When triclinic mercury cadmium titanium telluride Hg8Cd3TiTe12 in P1 is calculated with HSE, the theoretical electronic band gap is 0.39 eV. When the perovskite LaYO3(001) surface is calculated with r²SCAN, the surface energy per unit area is 1.17 J/m2. When a (100) slab of cubic NiRhBe2 intermetallic in Fm-3m (treated as non-magnetic) is calculated with r²SCAN, the surface energy per unit area is 2.69 J/m2. We ran the study of doping limits (r2SCAN, against HSE06's band edges) on orthorhombic lutetium palladium oxide Lu2PdO4 in Cmce and found that its E_CBM − E_pin for n-type doping is -0.147 eV and its p-type pinning energy relative to the VBM is 0.30 eV.